Q: What does r2SCAN meta-GGA give for the (101) surface of ZnInGaS4 (space group I-4) (remark: may be polar)?
A: The surface energy is 0.6 J/m².

Q: What does HSE06 hybrid DFT give for tetragonal Zn$_3$BeO$_4$ (space group I-42m)?
A: The calculated least direct gap is 3.38 eV.

Task: estimate the r2SCAN+rVV10 result for triclinic ScWN$_2$ (space group P-1).
Answer: net magnetic moment 0.0 μB per atom

Task: estimate the r2SCAN+U result for tetragonal Cs$_2$MnF$_5$ (space group P4/mmm).
Answer: density 3.97 g/cm³ and energy above competing phases -28 meV/atom

Q: What does PET-MAD give for the (100) surface plane of cubic HfZr$_3$BN$_3$ (space group Pm-3m)?
A: The adsorption energy of whole H2O by a learned potential, which relaxed the structures is -0.74 eV.

Task: estimate the evGW0 from r2SCAN result for AgZn2BO4 (space group I-42m).
Answer: least direct gap by evGW0 3.80 eV

Q: What does r2SCAN meta-GGA give for tetragonal Ti$_5$CuSb$_2$ (space group I4/mcm)?
A: The shear modulus is 62 GPa and the Young's modulus is 158 GPa.

Task: estimate the G0W0@r2SCAN (with r2SCAN's spin-orbit coupling added) result for tetragonal Ag$_2$MgGeS$_4$ (space group I-4).
Answer: calculated least direct gap by G0W0 with spin-orbit coupling 2.65 eV and calculated excess of the least direct gap over the band gap by G0W0 with spin-orbit coupling 0.00 eV